Calculated properties

crystal, space group, functional, ΔH_f [eV/atom]
Cs2CaH4, #139, DFT (r2SCAN), -0.45
Ba7Al10, #166, DFT-PBE, -0.25
CsPtGa, #129, DFT-PBE, -0.37
BaMgH4, #63, DFT (r2SCAN), -0.50